Calculations on the reaction Ti(N(CH3)2)2(NH)Cl* → Ti(N(CH3)2)2(HCl)N* on N/Ti-terminated TiN(100) with rev-vdW-DF2 (remark: this method puts whole depositions too far uphill) yield a ΔE of reaction with adsorbates at infinite separation of 4.96 eV. Calculations on fragmentation of the vapor-phase tetrahydrofuran adduct SiCl2·THF on electron capture into a neutral chlorine atom and [SiCl·THF]⁻ (a cluster of weakly bound fragments) (thf: tetrahydrofuran) with r²SCAN-D4//ωB97X-D3(BJ) (remark: not checked against measurements) yield a thermodynamic threshold energy at 0 K of 3.56 eV.